Calculated properties

| Crystal | Space group | System | Theory | Result | observed |
|---|---|---|---|---|---|
| Th3Sb4 | #220 | - | hybrid DFT (HSE06) | magnetic moment 0.0 Bohr magnetons per atom | - |
| CdZnIn4Sn2As8 | #111 | - | HSE06 with spin-orbit coupling | SOC-included electronic gap at the HSE06 level 0.17 eV; E_inv (HSE06, negative for inverted bands) 0.17 eV | - |
| Ca2PdH4 | #62 | (010) facet | DFT (r2SCAN) | ionisation energy 4.0 eV | - |
| β-platinum dioxide | - | temperature: 600, bands: hse06, doping: 21 | Boltzmann transport at a constant relaxation time (r²SCAN's bands fitted to HSE06's, with spin-orbit coupling) | Seebeck coefficient at 600 K and a hole concentration of 10²¹ cm⁻³ in the constant relaxation time approximation 230 uV/K; hole conductivity effective mass at p = 10²¹ cm⁻³ and 600 K 2.82 m0; p-type Fermi surface complexity factor Nv*K* (10²¹ cm⁻³, 600 K) 3.2; power factor S²σ at optimal hole doping at 600 K for a relaxation time of 10 fs 52.6 μW/(cm K²); (S²σ)_max for hole doping along the highest-PF axis (CRTA, τ = 10 fs, T = 600 K) 72.9 μW/(cm K²); ratio of the maximum p-type power factor along the best axis to the worst-axis power factor at the same carrier concentration and 600 K 1.7 | - |
| Mg11CdO12 | #164 | - | hybrid DFT (HSE06) | V/N 10 Å³ per atom | - |
| KAl2GeAs | #10 | (001) facet | r²SCAN+rVV10 | specific surface energy 0.6 J/m² | - |
| BPH2 | P3m1 | - | the Bethe-Salpeter equation (on r²SCAN's bands) | S1 exciton binding energy (BSE) 0.322 eV; splitting between the lowest singlet and the lowest bright exciton 0.000 meV; energy of the first non-dark singlet exciton relative to the lowest singlet 0.000 meV; total oscillator strength per unit volume of the lowest-energy bright exciton 8.43 per nm³; oscillator strength f of the lowest-energy bright exciton, maximized over light polarization 12.6 per nm³; singlet–triplet energy gap ΔEST 90.0 meV | - |
| TiWO5 | #2 | - | hybrid DFT (HSE06) | static dielectric constant κ 33 | - |
| AlMoO2(OH)2 | P21 | - | r²SCAN+U | lowest zone-centre optical mode frequency 184 cm-1 | - |
| germanium ditelluride | #33 | without spin polarization | r²SCAN+rVV10 | calculated E_gap 0.4 eV | GeTe2 (phase not stated): optical gap 0.81 eV (film, annealed at 160 °C, partly crystallised, Tauc plot) |
| NaNi4O8 | P63/mmc | - | r²SCAN+U | E_f -1.0 eV atom⁻¹ | - |
| ZrMoGe | Pnma | no spin | DFT (r2SCAN) | E_f -0.6 eV atom⁻¹ | - |